DFT results

When NbCl4 [C2/m] is calculated with r²SCAN+rVV10, the volumetric mass density is 3.21 g/cm^3, the E_hull (compound itself excluded from the hull) is -16 meV atom⁻¹ and the energy of cohesion is 4.02 eV per atom. When it is measured, the density is 3.2 g/cm³ (monoclinic, 298 K).

When monoclinic W₂La₅O₁₂ [C2/m] is calculated with r²SCAN+U, the volumetric mass density is 7.13 g/cm^3 and the E_hull (compound itself excluded from the hull) is 29 meV atom⁻¹.